Computed values

With HSE06, we obtain for polar orthorhombic (Pca21) ZrO2 with N on 3.12% of the anion sites and F on 3.12% of the anion sites (zero stress, Zr$_{32}$O$_{60}$N$_2$F$_2$ supercell, single domain, axis 1 ∥ long axis, axis 3 ∥ P (fluorite reference)) (remark: not checked against measurements) a stress-form piezoelectric constant (e33) of -1.13 C/m², a stress-form piezoelectric constant (e31) of -1.87 C/m², a stress-form piezoelectric constant (e32) of -1.65 C/m², a stress-form piezoelectric constant (e15) of -0.33 C/m² and a stress-form piezoelectric constant (e24) of 0.58 C/m².
Calculations on the dissociative attachment process e + AsI$_3$ → I + AsI$_2$⁻ in the gas phase with r2SCAN-D4//ωB97X-D3(BJ) (remark: not checked against measurements; a ground state's spin is unsure) yield a 0 K thermochemical limit for the reaction of -0.08 eV.
With r²SCAN, we obtain for diffusion of the Mo vacancy along the coincidence interface of tetragonal MoSi2(110) with β-Si3N4(0001) (3:1 coincidence cell, rotation angle 29.9°, Si$_3$N$_4$ strained by 3.1% and 2.8%) (remark: this method missed its lab check; an idealized interface) a barrier height for diffusive migration along [$\bar{1}$11] of 3.28 eV, an in-plane migration barrier perpendicular to [$\bar{1}$11] of 3.28 eV, a lowest activation energy for migration along the boundary minus that in the bulk of -2.62 eV and a migration barrier in the easiest direction minus the bulk's, plus the segregation energy of -4.76 eV.
Calculations on the reaction H* + H* → H2(g) (recombinative desorption; both atoms leave one Ge atom) with both atoms from the first of two neighbouring top atoms that aren't dimerised (GeH-H and GeH-H) on H-covered Ge(001)-2×1, strained by +1.5% in its plane (surface supercell of 2.64 nm²) with ωB97M-V//r2SCAN+rVV10 with a CCSD(T) cluster correction (remark: not checked against measurements; includes a rearrangement after desorption) yield an E$_{des}$ of the gaseous product of -0.04 eV.
Calculations on arsenic on the oxygen site in monoclinic ordered Hf$_{0.5}$Zr$_{0.5}$O$_2$ (P2$_1$) (ordered alloy, substitution at a 2a site surrounded by 2 zirconium, 1 hafnium and 1 oxygen atoms, on average 2.21 Å away) with r²SCAN yield a number of unpaired electrons (q = +7) of 0.0, a number of unpaired electrons (q = +5) of 0.0, a number of unpaired electrons (q = +3) of 0.0, a number of unpaired electrons (q = +1) of 0.0, a number of unpaired electrons (q = 0) of 1 and a number of unpaired electrons (q = -1) of 0.0.
Calculations on a surface Si atom (bonded to 4 O, and to Cl of the adsorbate; 1.5 Å below the adsorbate-free surface's top heavy atom) beside intact adsorbed AlMe2Cl on dried amorphous SiO2, with strained, exposed Si and 1.4 free OH per nm² (coverage 0.69 per nm²) with HSE06 ΔSCF on r2SCAN+rVV10 geometries (remark: its lab check passed, but had no case like this; one small patch, and a learned potential made the glass; the surface is metastable, as it has a lower form; at best metastable, as a reacted form is lower) yield a binding energy E$_b$ of the silicon 2p3/2 level with respect to the vacuum level of the surface without adsorbates (calibrated to one measured line) of 109.95 eV and a Si 2p3/2 relative binding energy (substrate line set to zero) of 1.10 eV.
Calculations on the gas-phase dissociation MoCl2(OEt)⁺ → MoCl2 + OEt⁺ (rearranged) with ωB97M-V//ωB97X-D3(BJ) (remark: not checked against measurements) yield a dissociation energy D_0 of 2.13 eV.
Calculations on niobium on the aluminum site in cubic RuAl (Pm$\bar{3}$m) with RPBE + defect scattering theory (remark: not checked against measurements) yield a dρ_0/dc (c → 0) of 4.25 μΩ cm per at.%.
Calculations on the etch step (*Ge)(*Si)(*SiCl)GeCl + HCl(g) → (*Ge)(*Si)GeCl2 + *SiHCl (HCl breaking the Ge-Si dimer bond) on Si0.5Ge0.5(100)-(2×1), with one Cl on each dimer atom (at the Ge that starts bonded to Cl at 2.16, Si at 2.41, Si at 2.47 and Ge at 2.44 Å, whose 2.47 Å bond breaks, 1.22 nm² cell) with transition-state theory on RPBE//r2SCAN+rVV10 (remark: r2SCAN+rVV10 missed its lab check on barriers; a lower path may exist; one random arrangement of the alloy) yield a log₁₀[r(1 Torr, 25 °C)/s⁻¹] for reaction from the gas phase (r per free site) of -35.5, a log₁₀[r(1 Torr, 250 °C)/s⁻¹] for reaction from the gas phase (r per free site) of -18.9 and a log₁₀[r(1 Torr, 600 °C)/s⁻¹] for reaction from the gas phase (r per free site) of -10.0.
With PBE0-D3(BJ), we obtain for the gas-phase reaction Sn(OiPr)4 + H2S → Sn(OiPr)3(SH) + iPrOH (remark: not checked against measurements) a reaction enthalpy at 298 K of -36.9 kJ/mol and a reaction entropy change at 298 K, 1 bar of 55 J/(mol K).
Calculations on an added Ba atom in a-Si$_3$N$_4$ (defect charge 0, energetically preferred site of each cell, arithmetic mean over cells) with r²SCAN (remark: not checked against measurements; a learned potential made the glass; the guest binds to a flaw of the glass in some cells) yield an E$_{sol}$ (ref. bulk Ba) of -1.91 eV and a solution energy (atomic Ba reference) of -3.93 eV.
Calculations on perovskite SrTiO3 with 1 Cd for Sr in 4 formula units (stress-free, space group Cm, pseudocubic axes a ≤ b ≤ c) with PBEsol on r2SCAN+rVV10 geometries (remark: not checked against measurements) yield a site-averaged aa component of the Cd Born effective charge tensor of 2.43 e, an average Cd Born charge Z* parallel to b of 2.81 e, a mean cc component of the Born effective charge tensor of Cd of 2.57 e, a site-averaged aa component of the Sr Born effective charge tensor of 2.52 e, an average Sr Born charge Z* parallel to b of 2.52 e and a mean cc component of the Born effective charge tensor of Sr of 2.54 e.
With r2SCAN+rVV10//rev-vdW-DF2, we obtain for the reaction Pt(CH2)(CH3)(cod)* → Pt(CH3)(cod)* + CH2* on Si-terminated PtSi(011) (axes b < a < c) (cod: 1,5-cyclooctadiene) (remark: the same calculation in rev-vdW-DF2 missed its lab check) a reaction barrier measured from the adsorbed reactant of 1.15 eV.
Calculations on mercury impurity at the CSL Σ5 (210)[001] symmetric tilt boundary in fcc aluminum (1 solute atom per 0.89 nm²) with GGA-PBEsol (remark: the same calculation in r2SCAN missed its lab check) yield an E$_{seg}$,min (from a bulk Al substitutional site, negative if bound) of -0.41 eV.
With PBE0-D3(BJ)//ωB97X-D3(BJ), we obtain for the vapor-phase conversion of NbBr$_5$ and Zn(C$_2$H$_5$)$_2$ into Nb(C$_2$H$_5$)Br$_4$ and Zn(C$_2$H$_5$)Br by exchange of ligands (remark: not checked against measurements) an enthalpy of reaction at 298 K of -67.2 kJ/mol.
With r²SCAN, we obtain for wurtzite AlN with In on 50% of the cation sites (stress-free, one quasi-random Al24In24N48 cell, single domain) (remark: the same calculation in r2SCAN+rVV10 missed its lab check) a piezoelectric coefficient d$_{33}$ of 6.1 pm/V, a piezoelectric coefficient d$_{31}$ of -2.8 pm/V, a piezoelectric coefficient d$_{15}$ of -4.9 pm/V and a clamped-film piezoelectric coefficient d33,f along c of 4.23 pm/V.
With PBE0-D3(BJ)/SMD//B3LYP-D4 with 12 explicit outer waters, we obtain for the formation of [Fe(NO$_3$)(H$_2$O)$_5$]⁺ from [Fe(H$_2$O)$_6$]²⁺ and NO$_3$⁻ with release of H$_2$O in aqueous solution (ligand, in any protonation state: nitrate) (remark: the same calculation in ωB97M-V/SMD missed its lab check; the method's mean absolute error on like measurements is 2.2 log units) a log10 of the stability constant at 25 °C of -0.9.
With r2SCAN-D4//ωB97X-D3(BJ), we obtain for gas-phase negative ion formation via e⁻ + AlBrI$_2$ → AlI$_2$ + Br⁻ (remark: not checked against measurements) a 0 K thermochemical limit for the reaction of 0.73 eV.
With DD-PBE0, we obtain for Cl on O's site in amorphous InGaZnO4 (cooled at 3 K/ps) (mean over sites, Fermi level at the conduction band minimum, against ½Cl2 and ½O2) (remark: a learned potential made the glass; not checked against measurements; some of its traps are shallow in r2SCAN, and may ionise in a larger cell) a formation energy at charge -1 of 3.05 eV.
Calculations on tetragonal (P42/nmc) ZrO2 with Ce on 12.5% of the cation sites, with the dopants filling adjacent cation planes in turn, normal to the polar phase's b axis (stress-free, Zr28Ce4O64 cell) with r2SCAN+rVV10 yield a mean Bader net atomic charge on cerium of 2.42 e, a mean Bader net atomic charge on zirconium of 2.69 e and a mean Bader net atomic charge on oxygen of -1.33 e.
Calculations on gaseous SiH2(OMe) (name: dihydrido(methoxo)silicon) with binary-encounter-Bethe (BEB) theory on Hartree-Fock orbitals with an ωB97M-V threshold (remark: not checked against measurements) yield an electron-impact ionisation rate coefficient for Maxwellian electrons at kT = 2 eV of 3.5e-16 m³/s, an electron-impact ionisation rate coefficient for Maxwellian electrons at kT = 3 eV of 2.1e-15 m³/s, an electron-impact ionisation rate coefficient for Maxwellian electrons at kT = 5 eV of 1.2e-14 m³/s and an electron-impact ionisation rate coefficient for Maxwellian electrons at kT = 10 eV of 5.7e-14 m³/s.
Calculations on the transition state of the gas-phase ligand exchange Pt(CH3)3Cp + AlH3 → PtH(CH3)3 + AlH2Cp (singlet channel, step 1 out of 2) with ωB97X-D3(BJ) yield a platinum–carbon distance for the bond that the reaction cleaves of 2.32 Å, a Mayer bond order (MBO) of the Pt–C bond cleaved during the reaction of 0.99, an aluminum–hydrogen distance for the bond that the reaction cleaves of 1.59 Å, a Mayer bond order (MBO) of the Al–H bond cleaved during the reaction of 0.83, a Pt–H distance (bond formed in the reaction) of 2.68 Å and a Mayer bond index of the Pt-H bond that the reaction creates of 0.10.
With transition-state theory on ωB97M-V//r2SCAN+rVV10, we obtain for the reaction Hf(NEtMe)4 → Hf(NEtMe)3* + NEtMe* (dissociative adsorption) on bare β-Si$_3$N$_4$(0001) surface (surface supercell of 1.50 nm²) (remark: r2SCAN+rVV10 missed its lab check on barriers) a log10[k(100 °C)/s⁻¹], starting from the adsorbed state of -1.8, a log10[k(200 °C)/s⁻¹], starting from the adsorbed state of 1.4, a log10[k(300 °C)/s⁻¹], starting from the adsorbed state of 3.4 and a log10[k(400 °C)/s⁻¹], starting from the adsorbed state of 4.8.
With r2SCAN+rVV10//rev-vdW-DF2, we obtain for the reaction CH* → C* + H* on Ru/Si-terminated CsCl-type RuSi(110) (remark: the same calculation in rev-vdW-DF2 missed its lab check; the surface itself rearranges) a reaction barrier measured from the adsorbed reactant of 1.17 eV.